Calculated properties

BeB2S4 [I-4, #82] / r2SCAN / calculated dE_g/d ln V 1.87 eV / band gap pressure coefficient -19.4 meV per GPa / calculated direct-gap volume deformation potential aV 1.87 eV
CsCl-type TlI / r2SCAN+rVV10 / calculated dE_g/d ln V 3.64 eV / band gap pressure coefficient -156.3 meV per GPa / calculated direct-gap volume deformation potential aV 2.09 eV
Ba3WO5Cl2 [Imm2] / r2SCAN+rVV10 / calculated dE_g/d ln V 1.73 eV / band gap pressure coefficient -39.3 meV per GPa / calculated direct-gap volume deformation potential aV 1.73 eV
PdZr3S6 [P31m, #157] / r2SCAN / calculated dE_g/d ln V 1.49 eV / band gap pressure coefficient -29.6 meV per GPa / calculated direct-gap volume deformation potential aV 3.82 eV
CaMg2Sb2 [P-3m1, #164] / r2SCAN / calculated dE_g/d ln V 1.52 eV / band gap pressure coefficient -35.2 meV per GPa / calculated direct-gap volume deformation potential aV -1.35 eV
Li4P2S6 [P-31m, #162] / r2SCAN / calculated dE_g/d ln V -0.45 eV / band gap pressure coefficient 11.6 meV per GPa / calculated direct-gap volume deformation potential aV -0.51 eV
KBeSb [P-6m2, #187] / r2SCAN / calculated dE_g/d ln V 0.80 eV / band gap pressure coefficient -26.2 meV per GPa / calculated direct-gap volume deformation potential aV -3.07 eV